DFT results

Within LAK on r²SCAN geometries, an In atom (with a share of the trapped electrons; neighbours O at 2.21, 2.25, 2.30, 2.39 and 2.42 Å; nearest metal In at 2.87 Å; 2.76 Å from the defect) at interstitial H (charge -1; as a hydroxyl; nearest metals Ga at 2.3 Å, Zn at 2.6 Å, In at 2.8 Å, In at 2.8 Å and Zn at 2.9 Å) in low-density amorphous InGaZnO4 (5.53 g/cm³) (remark: such values missed their lab check, which had only other elements; a learned potential made the glass; it may ionize in a larger cell; metals trap two of the electrons, and in HSE06 such forms are almost never as stable as charge +1; includes a lasting rearrangement of the glass) is found to have a quadrupole coupling C_Q of ¹¹⁵In of -216 MHz and a field-gradient asymmetry η of 0.37.